## substitutional aluminum (Al_Ga) near the interface in an amorphous Al2O3-on-InGaZnO4 stack, both layers amorphous, 0.3 Å into the amorphous InGaZnO4 from interface 2, at a site bonded to 5 O
DFT (r2SCAN) results
remark: one site in one model; a metastable level in HSE06; the glass itself may hold the carrier; the same calculation in HSE06 missed its lab check
Fermi level above the amorphous InGaZnO4 VBM at which charge states +1 and 0 have equal formation energy: 0.55 eV

## an O vacancy near the interface of amorphous Al2O3 on amorphous SiO2, 5.2 Å into the amorphous Al2O3 from interface 1, total charge 0, reaction: among the atoms of the O vacancy + H2, a step that breaks Al-O, Al-H, Al-H, Al-O, Al-H and Al-O and forms Al-O, Al-O, Al-O and Al-H
HISS results
remark: one path at one site in one model; a more direct path may be much lower; the products have a lower arrangement; the end differs between HSE06 and r2SCAN; not checked against measurements
reverse reaction barrier: 0.39 eV

## zinc-blende GaP (F-43m), K on Ga's site
hybrid DFT (HSE06) results
remark: a further charge may be stable
maximum stable charge state, q_max: 0.00 e
lower end of the stable charge-state range: -2 e

## 2L GaS in the parallel AbbA BccB structure, at -2% biaxial strain, sites lettered from the bottom, anions in capitals
HSE06-D3(BJ) on r2SCAN+rVV10 geometries results
remark: not checked against measurements
out-of-plane potential difference (top minus bottom, in vacuum): -9.5 mV

## the reaction Zr(CH3O)(MeCp)2(CH3)(g) + 3 Al(C2H5)3(g) → ZrAl3(s) + 2 cyclo[C(CH2)CHCHCHCH](g) + 9 C2H4(g) + CO(g) + 13/2 H2(g) + CH4(g)
r2SCAN+rVV10//rev-vdW-DF2 results
remark: this method missed its lab check, putting depositions too far uphill
reaction energy (electronic): 14.82 eV
Gibbs free energy of reaction at 200 °C and 1 bar partial pressure of each gas: 3.31 eV
Gibbs free energy of reaction at 300 °C and 1 bar partial pressure of each gas: 1.30 eV
Gibbs free energy of reaction at 400 °C and 1 bar partial pressure of each gas: -0.69 eV

## wurtzite aluminum nitride, B–Sc defect pair (B_Al–Sc_Al), charge -1, spin 1/2, about C1 symmetry, nucleus: N with 4 Al at 1.89 to 1.94 Å and 1 Sc at 2.86 Å, 2.86 Å from the atom with the most spin
hybrid DFT (HSE06) results
isotropic hyperfine parameter A_iso of ¹⁴N: 22.9 MHz
¹⁴N dipolar HFCC A_dip (A∥ = A_iso + 2A_dip): 1.07 MHz
CQ(¹⁴N): 0.56 MHz
EFG asymmetry parameter η: 0.41
site spin magnetisation (Voronoi-cell integration): 0.042 electrons
s-orbital spin population in the atom's PAW sphere: 0.007 electrons

## amorphous SiC:H with a hydrogen content of 42 at.% (simulation cell Si40C44H60), reaction Si-CH3 + HBr → Si-Br + CH4 of one molecule with one Si-CH3 bond, at one 1.87 Å bond picked for a low transition state, with the attacked Si bonded to 1 H and 3 C, and the leaving C to 3 H and 1 Si at angles of 107°, 112° and 114° to the bond
r2SCAN+rVV10 results
remark: the glass is a bond-switching model
ΔZPE of the pre-reaction complex (vs. free molecule + bare glass): 0.06 eV
ZPE correction to the reaction energy (relative to the free gas and the empty glass, by-product removed to the gas phase): 0.08 eV

## zero-bias junction of FE Hf0.5Zr0.5O2(001) (Pca2_1) with Ta-terminated TaN(111) on both sides, 8 cation planes thick, ordered alloy, rock-salt TaN strained to fit the film, abrupt single-domain model, polarization counted from cubic fluorite, with 1/2 O removed and 1/2 N added for each outermost cation at its top interface, at the top electrode
PBEsol on r2SCAN+rVV10 geometries results
remark: the same calculation in r2SCAN+rVV10 missed its lab check; an electrode reconstructed; a band edge is near the Fermi level in r2SCAN+rVV10, so carriers may spill into the film; electrons in the film probably pin an interface's barrier; includes any change in the interface's bonding
n-type Schottky barrier for P away from the electrode relative to P toward it: 0.97 eV

## amorphous mixed oxide of indium, gallium and zinc in the atomic proportions 2:1:1, O atom (bonded to 4 In at 2.12 to 2.24 Å), defect-free, quenched sample 8
HSE06 on r2SCAN geometries results
remark: such values missed their lab check; a learned potential made the glass
electric quadrupole coupling constant C_Q of the O-17 nucleus: -2.44 MHz

## H in a subsurface interstice of the Mo/Si-terminated tetragonal MoSi2(110) slab, the most weakly bound atom of an adsorbed layer of 9.3 H atoms/nm² (5 per cell), with the others left on the surface, most stable site 2.15 to 4.3 Å deep
rev-vdW-DF2 results
H height above the topmost atoms of the clean surface: -3.36 angstrom
distance from the hydrogen atom to its nearest silicon neighbor: 1.79 angstrom
distance from the hydrogen atom to its nearest molybdenum neighbor: 1.84 angstrom
shortest distance from this hydrogen atom to another hydrogen atom of the layer: 4.86 angstrom
Bader net atomic charge Q(H): -0.53 e

## gas-phase reaction NbHCl4 + H2 → NbH2Cl3 + HCl
transition-state theory with Eckart tunneling on PBE0-D3(BJ)//ωB97X-D3(BJ) results
remark: the same calculation in ωB97M-V missed its lab check on rates
log10 of the high-pressure-limit rate constant (cm³ molecule⁻¹ s⁻¹) at 100 °C: -28.4
log10 of the high-pressure-limit rate constant (cm³ molecule⁻¹ s⁻¹) at 200 °C: -24.9
log10 of the high-pressure-limit rate constant (cm³ molecule⁻¹ s⁻¹) at 300 °C: -22.6
log10 of the high-pressure-limit rate constant (cm³ molecule⁻¹ s⁻¹) at 400 °C: -21.0

## HfO2 in the tetragonal P42/nmc structure with Be replacing 3.12% of the cations, charge-balanced by vacancies on 1.56% of the O sites, clamped to the polar phase's (111) plane at -2% biaxial strain, in its own lowest orientation, one quasi-random Hf31BeO63 cell
r2SCAN+rVV10 results
remark: the tetragonal cell is distorted, and is tetragonal only on average
Z*(Be), mean: 2.05 e
Z*(Hf), mean: 5.18 e
Z*(O), mean: -2.58 e